Calculated properties

At the HSE03 level, Al2 As1 P1 (R3m, #160) shows a computed smallest direct gap of 2.818 eV.